DFT results

## tetragonal AuCo2MnN (space group P4/mmm), on the lattice of MnCo2CuN
PBEsol results
lowest optical phonon at the zone centre (negative if imaginary): 101.1 cm⁻¹

## Ca2MnO3 (space group Immm)
HSE06 results
lowest optical phonon at the zone centre (negative if imaginary): 174.1 cm⁻¹